formula	symmetry	method	result
orthorhombic AsHf2Rh5	Pbam, orthorhombic	r²SCAN	modulus of the arsenic nuclear quadrupole coupling e²Qq/h 68.2 MHz; maximum arsenic nuclear quadrupole resonance (NQR) frequency 34.8 MHz
TaMn4Zn	F-43m	r²SCAN	ΔEf 0.06 eV/atom